Computed values

[MACE-MPA-0 (machine-learned potential)] Sn4AgCo (P4/mmm): cell volume per atom = 23.1 Å3/atom
[HSE06+D3(BJ)] TiMo2SnS8 (P2/m): near-Fermi-level density of states (DOS, window half-width ≈ 0.4 eV) = 0.186 states/eV per atom, spin polarization P close to the Fermi level = 76.58 %, largest atomic spin magnetic moment = 1.504 μ_B
[PBEsol] TaRhSn (F-43m), +3% biaxial strain in the (001) plane: E_strained − E_unstrained = 27.73 meV per atom, mean in-plane stress σ∥ (positive = tensile) = 7.686 GPa
[MACE-MPA-0 (machine-learned potential)] PdRbKO2 (C2/m): softest optical mode frequency at q = 0 (negative if unstable) = 48.20 cm^-1
[PBEsol] NbGeAs (I4mm): E_form = -0.46 eV per atom
[MACE-MPA-0 (machine-learned potential)] Y3LaO8 (Cm): bulk modulus B0 = 113 GPa
[HSE06+BSE] Fr2AgGaF6 (Fm-3m), +1.5% biaxial strain in the (111) plane, other dimensions held: electron–hole binding energy of the lowest direct excitonic state = 2.352 eV
[PBEsol] CrGe (P213), +1% (001) biaxial strain (remark: without LO-TO splitting): highest phonon wavenumber at q = 0 (without LO–TO splitting) = 330 cm^-1